Formula, Symmetry, Case, Functional, Remark, Result
extra Ru atom in OSG (SiCOH) in which one quarter of the bridges are CH₂, -, "charge -1, Fermi level at mid-gap, mean over cells' lowest sites", PBEsol on r²SCAN geometries, not checked against measurements; the glass is a bond-switching model, solution energy (against bulk Ru) 5.76 eV; solution energy (against a free Ru atom) -2.01 eV
Si2 Ta1, P6₂22, titanium incorporated on the tantalum sublattice (Ti_Ta), RPBE on r²SCAN geometries, not checked against measurements, solution energy (against bulk Ti and bulk Ta) -0.37 eV
Ta, Im-3m, "interstitial F, most stable site, F next to 6 Ta, F taken from HF with release of H2", r²SCAN+rVV10 on rescaled r²SCAN geometries, not checked against measurements, solution energy (without zero-point energy) 0.88 eV; solution energy (with zero-point energy from r2SCAN) 0.82 eV
interstitial Ru in amorphous Zr₂Al₂O₇, -, "charge 0, mean over cells' lowest sites", HSE06 on r²SCAN geometries, not checked against measurements; a learned potential made the glass, solution energy (against a free Ru atom) -2.36 eV
low-density a-SiO₂, -, "one Kr atom, at one cell's lowest site, centred 3.35 Å from the nearest atom of the undisturbed glass, closest contact Kr to O 3.38 Å", r²SCAN+rVV10, not checked against measurements; the glass is a bond-switching model, "solution energy (from the free gas, negative if bound) -0.28 eV; zero-point correction to the solution energy 0.01 eV"
single Ca interstitial in H-free a-SiOC containing 9% C, -, "charge +2, Fermi level at mid-gap, mean over cells' lowest sites", r²SCAN, not checked against measurements; the glass is a bond-switching model, solution energy (against bulk Ca) -1.99 eV; solution energy (against a free Ca atom) -4.09 eV
Si₄₄O₆₆ model of amorphous SiOₓ with x = 1.5, -, "one H2O molecule, at one cell's lowest site, centred 2.61 Å from the nearest atom of the undisturbed glass, closest contact H to O 1.98 Å", rev-vdW-DF2 on r²SCAN+rVV10 geometries, not checked against measurements; the glass is a bond-switching model, "solution energy (from the free gas, negative if bound) -0.53 eV"
excess Mg atom dissolved in OSG (SiCOH) with 1 methyl : 3 Si, -, "charge +2, Fermi level at mid-gap, mean over cells' lowest sites", r²SCAN, not checked against measurements; the glass is a bond-switching model, solution energy (against bulk Mg) 0.48 eV; solution energy (against a free Mg atom) -1.23 eV
N1 Nb2, P3̄1m, "cobalt incorporated on the niobium sublattice (Co_Nb), rich limits set by the pure elements or spontaneous vacancies, ignoring other compounds", r²SCAN, not checked against measurements, "solution energy (Nb-rich, Co from bulk Co) 2.40 eV; solution energy (N-rich, Co from bulk Co) 0.83 eV"
C1 Ta2, P3̄m1, copper incorporated on the carbon sublattice (Cu_C), r²SCAN, not checked against measurements, solution energy (against bulk Cu and diamond) 5.99 eV
TiSi, Pnma, "F trapped at a vacancy of Si, F next to 3 Ti, including the vacancy's formation, F taken from F2 gas, removed Si referred to the pure element", r²SCAN, not checked against measurements, solution energy (without zero-point energy) -1.32 eV; solution energy (with zero-point energy) -1.30 eV
Al1 Ru1, Pm3̄m, "cobalt incorporated on the aluminum sublattice (Co_Al), rich limits set by the pure elements or spontaneous vacancies, ignoring other compounds", r²SCAN, not checked against measurements, "solution energy (Ru-rich, Co from bulk Co) 0.38 eV; solution energy (Al-rich, Co from bulk Co) 1.80 eV"